crystal & case & method & remark & result \\
\hline
amorphous mixed oxide of indium, gallium and zinc in the atomic proportions 5:1:6 & O atom (bonded to 3 In and 1 Ga at 1.90 to 2.41 Å), defect-free, quenched sample 3 & LAK on r2SCAN geometries & such values missed their lab check; a learned potential made the glass & C_Q(¹⁷O) 2.56 MHz \\
InGaZnO$_4$ in a low-density amorphous state at 4.75 g/cm³ & O atom (bonded to 1 In, 1 Ga and 1 Zn at 1.85 to 2.11 Å), defect-free, quenched sample 2 & HSE06 on r2SCAN geometries & such values missed their lab check; a learned potential made the glass & C_Q(¹⁷O) 5.41 MHz \\
amorphous InZnO_x (In/Zn = 5/1) & O atom (bonded to 4 In; 2.52 Å from the defect) at interstitial H (charge -1; as H on metal; nearest metals In at 2.0 Å, In at 2.0 Å, In at 2.7 Å, In at 3.1 Å and In at 3.2 Å) & HSE06 on r2SCAN geometries & such values missed their lab check; a learned potential made the glass; usually not the lowest form at this charge; includes a lasting rearrangement of the glass & C_Q(¹⁷O) -2.41 MHz \\
amorphous mixed oxide of indium, gallium and zinc in the atomic proportions 2:3:1 & O atom (bonded to 1 In and 2 Ga at 1.85 to 2.12 Å), defect-free, quenched sample 1 & r2SCAN with semicore states & such values missed their lab check; a learned potential made the glass & C_Q(¹⁷O) 4.65 MHz \\
amorphous mixed oxide of indium, gallium and zinc in the atomic proportions 2:1:1 & O atom (bonded to 3 In and 1 Ga; 3.65 Å from the defect) at an O vacancy holding one H (charge +1; as H on metal; the missing O was bonded to 2 In and 1 Ga; nearest metals In at 2.1 Å, In at 2.1 Å, Ga at 2.8 Å, Zn at 3.7 Å and Ga at 3.9 Å) & HSE06 on r2SCAN geometries & such values missed their lab check; a learned potential made the glass; includes a lasting rearrangement of the glass & C_Q(¹⁷O) 3.52 MHz \\
amorphous InZnO_x (In/Zn = 1/3) & O atom (bonded to 4 Zn; 3.56 Å from the defect) at interstitial H (charge +1; as a hydroxyl; nearest metals Zn at 2.3 Å, Zn at 2.4 Å, Zn at 2.5 Å, Zn at 2.6 Å and Zn at 2.7 Å) & DFT (r2SCAN) & such values missed their lab check; a learned potential made the glass & C_Q(¹⁷O) -2.26 MHz; quadrupolar asymmetry parameter η$_Q$ 0.76 \\
amorphous In-Ga-Zn oxide (In:Ga:Zn = 1:1:2) & O atom (bonded to 2 In, 1 Ga and 1 Zn; 3.33 Å from the defect) at an O vacancy (charge 0; the missing O was bonded to 2 In and 2 Zn; nearest metals Zn at 1.7 Å, In at 1.8 Å, In at 2.5 Å, Zn at 2.6 Å and Zn at 3.5 Å) & DFT (r2SCAN) & such values missed their lab check; a learned potential made the glass & C_Q(¹⁷O) 4.84 MHz; quadrupolar asymmetry parameter η$_Q$ 0.30 \\
amorphous mixed oxide of indium, gallium and zinc in the atomic proportions 2:1:2 & O atom (bonded to 3 In; 3.03 Å from the defect) at an O vacancy (charge +2; the missing O was bonded to 2 In and 1 Zn; nearest metals In at 2.1 Å, In at 2.4 Å, Zn at 2.7 Å, Ga at 3.1 Å and Zn at 3.4 Å) & HSE06 on r2SCAN geometries & such values missed their lab check; a learned potential made the glass & C_Q(¹⁷O) 5.53 MHz \\
amorphous mixed oxide of indium, gallium and zinc in the atomic proportions 3:1:2 & O atom (neighbours Zn at 1.89 Å (which has 4 O), In at 2.05 Å (4 O), In at 2.08 Å (5 O); 3.48 Å from the defect) at interstitial H (charge -1; as H on metal; nearest metals Zn at 1.7 Å, In at 2.0 Å, Ga at 2.9 Å, Zn at 2.9 Å and Zn at 3.2 Å) & LAK on r2SCAN geometries & such values missed their lab check; a learned potential made the glass; usually not the lowest form at this charge & C_Q(¹⁷O) 5.98 MHz; quadrupolar asymmetry parameter η$_Q$ 0.15 \\
amorphous mixed oxide of indium, gallium and zinc in the atomic proportions 3:2:1 & O atom (bonded to 1 In, 1 Ga and 2 Zn; 3.61 Å from the defect) at interstitial H (charge -1; as H on metal; nearest metals Zn at 1.8 Å, In at 1.9 Å, Ga at 2.9 Å, Zn at 3.1 Å and In at 3.1 Å) & LAK on r2SCAN geometries & such values missed their lab check; a learned potential made the glass; usually not the lowest form at this charge & C_Q(¹⁷O) -2.04 MHz \\
amorphous GaZnO_x (Ga/Zn = 1/2) & O atom (bonded to 2 Ga and 1 Zn; 3.82 Å from the defect) at an O vacancy holding two H (charge +2; as one H on metal and a hydroxyl; the missing O was bonded to 2 Ga and 1 Zn; nearest metals Ga at 1.8 Å, Ga at 1.9 Å, Zn at 2.3 Å, Zn at 2.7 Å and Zn at 3.6 Å) & DFT (r2SCAN) & such values missed their lab check; a learned potential made the glass & C_Q(¹⁷O) 5.70 MHz; quadrupolar asymmetry parameter η$_Q$ 0.56 \\
amorphous In-Ga-Zn oxide (In:Ga:Zn = 1:3:2) & O atom (bonded to 2 Ga and 1 Zn; 3.52 Å from the defect) at an O vacancy (charge +2; the missing O was bonded to 1 In, 1 Ga and 1 Zn; nearest metals In at 2.2 Å, Ga at 2.5 Å, Zn at 2.7 Å, Zn at 3.0 Å and Ga at 3.8 Å) & DFT (r2SCAN) & such values missed their lab check; a learned potential made the glass; includes a lasting rearrangement of the glass & C_Q(¹⁷O) 5.65 MHz; quadrupolar asymmetry parameter η$_Q$ 0.24 \\
amorphous In-Ga-Zn oxide (In:Ga:Zn = 1:3:6) & O atom (bonded to 2 Ga and 1 Zn; 3.47 Å from the defect) at interstitial H (charge -1; as a hydroxyl; nearest metals Zn at 2.5 Å, Zn at 2.6 Å, Zn at 2.7 Å, Ga at 2.8 Å and Ga at 2.8 Å) & LAK on r2SCAN geometries & such values missed their lab check; a learned potential made the glass; metals trap two of the electrons, and in HSE06 such forms are almost never as stable as charge +1 & C_Q(¹⁷O) 4.20 MHz \\
amorphous InGaO_x (In/Ga = 1/5) & O atom (bonded to 2 In and 1 Ga; 3.94 Å from the defect) at interstitial H (charge +1; as a hydroxyl; nearest metals Ga at 2.3 Å, Ga at 2.4 Å, Ga at 2.5 Å, In at 3.1 Å and In at 3.2 Å) & HSE06 on r2SCAN geometries & such values missed their lab check; a learned potential made the glass & C_Q(¹⁷O) 5.45 MHz \\
amorphous In-Ga-Zn oxide (In:Ga:Zn = 1:2:1) & O atom (bonded to 2 Ga and 1 Zn; to 3 Ga without the defect; 2.59 Å from the defect) at an O vacancy holding one H (charge -1; as H on metal; the missing O was bonded to 3 Ga; nearest metals In at 1.6 Å, Zn at 1.7 Å, In at 2.6 Å, Ga at 2.7 Å and Zn at 3.9 Å) & LAK on r2SCAN geometries & such values missed their lab check; a learned potential made the glass; metals trap two of the electrons, and in HSE06 such forms are almost never as stable as charge +1 & C_Q(¹⁷O) 4.38 MHz \\
amorphous InZnO_x (In/Zn = 1/5) & O atom (of a hydroxyl; neighbours Zn at 2.07 Å (which has 4 O), Zn at 2.08 Å (4 O), In at 2.30 Å (5 O); H at 0.973 Å; 0.97 Å from the defect) at an O vacancy holding two H (charge +2; as one H on metal and a hydroxyl; the missing O was bonded to 3 In; nearest metals In at 2.1 Å, In at 2.2 Å, In at 2.9 Å, Zn at 3.5 Å and In at 3.6 Å) & DFT (r2SCAN) & such values missed their lab check; a learned potential made the glass & C_Q(¹⁷O) -5.37 MHz; quadrupolar asymmetry parameter η$_Q$ 0.37 \\
amorphous InGaO_x (In/Ga = 1/2) & O atom (bonded to 1 In and 2 Ga; to 3 Ga without the defect; 1.99 Å from the defect) at an O vacancy (charge +2; the missing O was bonded to 2 In and 1 Ga; nearest metals Ga at 2.1 Å, In at 2.4 Å, In at 2.7 Å, Ga at 3.0 Å and Ga at 3.4 Å) & LAK on r2SCAN geometries & such values missed their lab check; a learned potential made the glass & C_Q(¹⁷O) 6.13 MHz \\
amorphous GaZnO_x (Ga/Zn = 5/1) & O atom (bonded to 3 Ga; 2.36 Å from the defect) at interstitial H (charge -1; as H on metal; nearest metals Ga at 1.6 Å, Ga at 2.4 Å, Ga at 2.9 Å, Ga at 3.0 Å and Zn at 3.1 Å) & HSE06 on r2SCAN geometries & such values missed their lab check; a learned potential made the glass; usually not the lowest form at this charge; the sign means little, as η is near 1 & C_Q(¹⁷O) 6.13 MHz \\
amorphous mixed oxide of indium, gallium and zinc in the atomic proportions 4:2:3 & O atom (bonded to 2 In and 1 Ga; 1.66 Å from the defect) at interstitial H (charge +1; as a hydroxyl; nearest metals Ga at 2.4 Å, In at 2.7 Å, Ga at 2.8 Å, In at 2.8 Å and In at 2.8 Å) & DFT (r2SCAN) & such values missed their lab check; a learned potential made the glass; the sign means little, as η is near 1 & C_Q(¹⁷O) 2.35 MHz; quadrupolar asymmetry parameter η$_Q$ 0.92 \\
a-Ga$_2$O$_3$ & O atom (bonded to 3 Ga at 1.83 to 1.98 Å), defect-free, quenched sample 2 & DFT (r2SCAN) & such values missed their lab check; a learned potential made the glass & C_Q(¹⁷O) 5.20 MHz; quadrupolar asymmetry parameter η$_Q$ 0.32 \\
amorphous mixed oxide of indium, gallium and zinc in the atomic proportions 10:1:1 & O atom (bonded to 3 In and 1 Ga at 1.82 to 2.46 Å), defect-free, quenched sample 1 & LAK on r2SCAN geometries & such values missed their lab check; a learned potential made the glass & C_Q(¹⁷O) 3.18 MHz \\